Calculated properties

* As on Si's site with added H near the interface of SiO2 on Si0.75Ge0.25(001) strained to Si, 3.5 Å into the Si0.75Ge0.25 from interface 1: r2SCAN (remark: one site in one model; not checked against measurements) energy released on binding a free H atom, with the defect in charge state +1 both before and after 0.87 eV
* interstitial B at the coincidence interface of B20 CoSi(001) with Ta-terminated WC-type TaN(0001), one solute atom per 1.54 nm², with TaN strained -0.5% and -1.5% to fit a 8:21 surface-cell match at 0° rotation: PBEsol (remark: the same calculation in r2SCAN missed its lab check; an idealized interface, with no sites tried inside the TaN; the interface was relaxed in a higher electronic state; the conductor would break within itself first) effect of solute on work of separation, per solute atom, Rice-Wang (positive = cohesion-enhancing, negative = embrittling), CoSi-side fracture surface carrying the solute 0.77 eV
* bare Al(111) substrate, ordered monolayer of the thiol C7H8S (R-SH → RS* + ½ H2, R = benzyl), 2-molecule cell, 4.84 molecules/nm²: BEEF-vdW on rev-vdW-DF2 geometries (remark: not checked against measurements) work function of the surface without the monolayer 4.29 eV
* wurtzite gallium mononitride, Be-Li pair (Be_Ga–Li_i), charge 0, atom: Be with 4 N at 1.70 to 1.97 Å and 1 Li at 2.10 Å, part of the defect: r²SCAN ΔSCF (remark: such values missed their lab check, which had only other elements) Be 1s core-level binding energy shift relative to substitutional Be on the Ga site in charge state -1 0.69 eV
* Si vacancy near the Si3N4/Si(001) interface, 2.5 Å into the Si from interface 1, at a site bonded to 4 Si: r2SCAN (remark: one site in one model; includes a wider rearrangement of the stack; the carrier is trapped on other atoms nearby; its rebonding leaves an atom further out short of a bond; not converged with the cell's size; the same calculation in HSE06 missed its lab check) thermodynamic charge-state transition energy (+1/0) from the top of the silicon valence band 0.17 eV, thermodynamic charge-state transition energy (0/-1) from the top of the silicon valence band 0.36 eV, thermodynamic charge-state transition energy (-1/-2) from the top of the silicon valence band 0.76 eV
* non-crystalline In–Ga–Zn oxide with [In]:[Ga]:[Zn] = 2:3:1, O atom (bonded to 2 In and 1 Ga; 3.28 Å from the defect) at interstitial H (charge +1; as a hydroxyl; nearest metals Ga at 2.5 Å, In at 2.6 Å, Ga at 2.7 Å, In at 2.9 Å and Ga at 2.9 Å): r2SCAN (remark: such values missed their lab check; a learned potential made the glass) ¹⁷O quadrupolar coupling constant C_Q 5.59 MHz, quadrupolar asymmetry 0.75
* elemental silicon-I, Au-Cr pair (Au_Si–Cr_i), charge -1, spin 2, about Cs symmetry, nucleus: Si with 4 Si at 2.32 to 2.42 Å and 1 Cr at 2.51 Å, 2.51 Å from the atom with the most spin: HSE06 (remark: sensitive to the k-mesh) Voronoi spin population of the atom 0.078 electrons, s-projected spin magnetization within the atom's PAW sphere -0.005 electrons, p contribution to the site's PAW-sphere spin magnetisation 0.009 electrons, d-projected spin magnetization within the atom's PAW sphere 0.011 electrons
* outward P diffusion at the C49-TiSi2(021) surface with Si termination, axes a < c < b, 1.2 P atoms/nm², from its most stable site 2.37 to 4.73 Å deep to that up to 2.37 Å deep: BEEF-vdW on rescaled rev-vdW-DF2 geometries (remark: not checked against measurements; the real surface would probably be partly covered by its own adatoms; metastable, as a structure with a displaced host atom lies over 1 eV lower; a lower minimum on the inner side makes the barrier from there higher; the saddle leads to a state with a displaced host atom; not the effective barrier, as the route passes a lower minimum that would trap the atom) energy of the saddle point relative to the starting site, without zero-point energy 0.06 eV
* amorphous In-Ga-Zn oxide (In:Ga:Zn = 1:4:1), Ga atom (neighbours O at 1.87, 1.88, 1.94 and 2.22 Å; H at 1.73 Å; nearest metal Zn at 2.99 Å; 1.73 Å from the defect) at an O vacancy holding two H (charge +2; as one H on metal and a hydroxyl; the missing O was bonded to 1 In, 1 Ga and 1 Zn; nearest metals Ga at 2.0 Å, In at 2.2 Å, Zn at 2.2 Å, Ga at 3.2 Å and Ga at 3.8 Å): HSE06 ΔSCF on r²SCAN geometries (remark: not checked against measurements; a learned potential made the glass; without the cell's charged background, about 0.2 eV higher per unit of positive charge) Ga 2p binding energy relative to the average for gallium in the defect-free film 0.49 eV
* hydroxylated monoclinic HfO2(001), with 7.6 bridging OH per nm², then modified (OH replaced by Br: 3.8 per nm²), recoil ejection of HfBr from the surface, outward-normal kick to the whole HfBr group incl. shared ligands, 5 Hf-O and 1 Br-Hf bonds to the surface, Hf 2.60 Å below the highest atom, 1.06 nm² cell, 0 K: r²SCAN molecular dynamics (remark: not checked against measurements; may be off, as the trajectory didn't conserve energy well) outward translational energy of desorbed HfBrO(OH) (estimated, 11.91 eV recoil) 0.03 eV
* N2H4 adsorbed on C2H5-precovered Ru(10-15) with 5.9 C2H5 per nm², 1.35 nm² of surface per periodic cell: rev-vdW-DF2 (remark: this method missed its lab check on clean surfaces; the layer has a lower arrangement that the search missed; the search may have missed a lower arrangement of the layer) adsorption energy ΔE_ads (exothermic negative) -1.00 eV, coverage-induced change in adsorption energy from the clean surface (positive if weaker) 1.04 eV
* vapor-phase conversion of CoCl2 into Co(C2H5)Cl2I via CH3CH2I oxidative addition: PW6B95-D3(BJ)//ωB97X-D3(BJ) (remark: the same calculation in ωB97M-V missed its lab check on transition metals' reaction enthalpies; spin-contaminated; a ground state's spin is unsure) ΔH_r(T = 298 K) 72.2 kJ/mol
* alpha-germanium, substitutional Cr atom (Cr_Ge), at the measured lattice, charge 0, spin 1, about Td symmetry, nucleus: Ge with 4 Ge at 2.44 to 2.45 Å, 4.01 Å from the atom with the most spin, mean of 12 alike: HSE06 (remark: may be spin-contaminated; the isotropic part lacks core polarization) smallest-magnitude principal value of the ⁷³Ge hyperfine tensor -1.53 MHz, germanium-73 hyperfine tensor eigenvalue with the middle absolute value -2.88 MHz, largest-magnitude principal value of the ⁷³Ge hyperfine tensor -3.05 MHz
* gas-phase formation of SnH4 and SiH3CH3 from SnH3(CH3) and SiH4 via ligand exchange: ωB97M-V//ωB97X-D3(BJ) (remark: not checked against measurements) ΔH_r(T = 298 K) -19.7 kJ/mol, ΔG_r at 1 bar and 100 °C -18.1 kJ/mol, ΔG_r at 1 bar and 200 °C -17.7 kJ/mol, ΔG_r at 1 bar and 300 °C -17.4 kJ/mol, ΔG_r at 1 bar and 400 °C -17.1 kJ/mol
* cubic Ir (iridium) (space group Fm-3m), Ga randomly substituted for Ir, 2.9 for every 100 atomic sites of the perfect crystal: PBEsol typical nearest-neighbor distance d(Ga–Ga) 4.49 angstrom, typical d_NN(Ga→Ir) 2.69 angstrom, typical nearest-neighbor distance d(Ir–Ir) 2.70 angstrom
* non-crystalline In–Ga–Zn oxide with [In]:[Ga]:[Zn] = 1:3:6, Zn atom (with a share of the trapped electrons; neighbours O at 1.97, 2.09 and 2.21 Å; nearest metal Ga at 2.55 Å; 1.3 Å from the defect) at an O vacancy with one H 2.5 Å away (charge -1; as H on metal; the missing O was bonded to 1 Ga and 2 Zn; the metals nearest to the vacant site are Zn at 1.3 Å, Ga at 1.7 Å, Ga at 2.8 Å, Zn at 2.9 Å and Zn at 3.4 Å): LAK on r²SCAN geometries (remark: such values missed their lab check; a learned potential made the glass; metals trap two of the electrons, and in HSE06 such forms are almost never as stable as charge +1) nuclear quadrupole coupling constant C_Q of ⁶⁷Zn -24.3 MHz, quadrupolar asymmetry 0.51